2×1-reconstructed Si(100) with both atoms of each dimer terminated by one Cl apiece, reaction AsH3 → AsH2* + H* (opening one of the surface's Si-Si bonds), 1.18 nm² cell | r2SCAN+rVV10 | As-Si distance of the bond formed in the reaction, in the product geometry 2.39 Å | H-Si distance of the bond formed in the reaction, in the product geometry 1.50 Å